First-principles data

At the DFT (r2SCAN) level, La1 O4 Sc2 in Cmcm shows a phonon-limited resistivity at 300 K along the most conductive direction (r2SCAN) of 26.39 uOhm cm, a maximum-to-minimum directional resistivity ratio from the r²SCAN functional of 5.77, a phonon contribution to the resistivity at 77 K (Ziman formula, r2SCAN meta-GGA) of 4.75 uOhm cm, a phonon-limited temperature coefficient of resistivity α (r2SCAN, 300 K) of 0.430 % per K, a Drude relaxation time at 300 K (r2SCAN) of 10.6 fs and a plasma energy ħω_p (r2SCAN) of 2.86 eV.

According to DFT (r2SCAN), TiVC2 in Pmmn has a phonon-limited resistivity at 300 K along the most conductive direction (r2SCAN) of 29.74 uOhm cm, a maximum-to-minimum directional resistivity ratio from the r²SCAN functional of 1.72, a phonon contribution to the resistivity at 77 K (Ziman formula, r2SCAN meta-GGA) of 3.79 uOhm cm, a phonon-limited temperature coefficient of resistivity α (r2SCAN, 300 K) of 0.430 % per K, a Drude relaxation time at 300 K (r2SCAN) of 5.4 fs and a plasma energy ħω_p (r2SCAN) of 4.93 eV.